First-principles data

PET-MAD-S 1.6 (machine-learned potential) gives the InAl2PSb2 (11-20) surface (P3m1, trigonal) (t_film = 8.5 Å) a surface energy of 0.49 J/m².
r²SCAN predicts that the Mg2AuSn (110) surface (P4/mmm, tetragonal) (t_film = 9.2 Å) has a surface energy of 0.69 J/m².
SevenNet-0 (machine-learned potential) predicts that the (110) surface of Hf3Ru2Ni (P4/mmm) (11.3 Å film) has a surface energy of 1.54 J/m².
GGA-PBEsol gives the Cs2Tl3Cl5 (010) surface (C2/m, monoclinic) (t_film = 6.8 Å) a surface energy of 0.17 J/m².
r²SCAN predicts that the (010) surface of Sc2Se3 (P21/m) (7.6 Å film) has a surface energy of 0.67 J/m².
PET-OMat-S (machine-learned potential) predicts that the HfTiCu (110) surface (I4mm, tetragonal) (t_film = 10.7 Å) has a surface energy of 1.80 J/m².
r²SCAN+SOC predicts that the SrSn2Te3 (010) surface (Immm, orthorhombic) (t_film = 9.6 Å) (remark: doubtful: it includes the strain energy of another functional's geometry) has a surface energy of 0.28 J/m².
HSE predicts that the (100) surface of TiRuAgAl (I-4m2) (3.7 Å film) (remark: doubtful: it includes the strain energy of another functional's geometry) has a surface energy of 1.42 J/m².
GGA-PBEsol predicts that the Hf4ZnInC2 (11-20) surface (P-6m2, hexagonal) (t_film = 8.2 Å) has a surface energy of 2.23 J/m².
PET-OMat-S (machine-learned potential) predicts that the MnCu2Zn6 (010) surface (C2/m, monoclinic) (t_film = 5.7 Å) (remark: not the ground state) has a surface energy of 1.11 J/m².
r²SCAN+D3(BJ) predicts that the CaMgCu (100) surface (P4/nmm, tetragonal) (t_film = 16.9 Å) has a surface energy of 1.00 J/m².
MEAM (force field) gives the (110) surface of PtCu2 (I41/amd) (7.8 Å film) a surface energy of 1.74 J/m².
PET-OMAD-S (machine-learned potential) predicts that the Hf2Sn (001) surface (I4/mmm, tetragonal) (t_film = 4.8 Å) has a surface energy of 2.35 J/m².
HSE predicts that the (10-10) surface of Ru5Ni (R32) (6.6 Å film) (remark: doubtful: it includes the strain energy of another functional's geometry) has a surface energy of 3.35 J/m².
LDA (VWN) predicts that the (001) surface of Ti2Ge (I4/mmm) (7.1 Å film) (remark: doubtful: it includes the strain energy of another functional's geometry) has a surface energy of 1.78 J/m².
LDA predicts that the TiWN (110) surface (I4_1md, tetragonal) (t_film = 4.5 Å) (remark: doubtful: it includes the strain energy of another functional's geometry) has a surface energy of 3.29 J/m².